| compound | space group | method | average N-site bond length (4 nearest neighbors) [Å] |
|---|---|---|---|
| Al₂In₃NSb₄ | C2, monoclinic | DFT-r2SCAN | 2.090 |
| Fe₂BaN₄O₁₄ | C2/c, monoclinic | DFT-PBEsol | 1.664 |
| Ga₆InN₄Sb₃ | Cm, monoclinic | DFT-r2SCAN | 2.067 |
| Al₂Ga₂NSb₃ | C2, monoclinic | DFT-r2SCAN | 1.984 |
| GaAl₅PN₂Sb₃ | Cm, monoclinic | DFT-r2SCAN | 2.073 |
| Al₄NSb₃ | Cm, monoclinic | DFT-r2SCAN | 2.395 |